- transition state of the gas-phase protolysis TaH3Cp2 + CH3C(O)OH → TaH3(CH3C(O)O)Cp + CpH, singlet PES: ωB97X-D3(BJ) r(Ta–C) for the bond being broken 2.70 Å, Ta–C Mayer BO (bond being broken) 0.60, r(H–O) for the bond being broken 1.25 Å, H–O Mayer BO (bond being broken) 0.44, Ta-O distance (forming bond) 2.01 Å, Mayer bond order between the bond-forming Ta and O atoms 0.63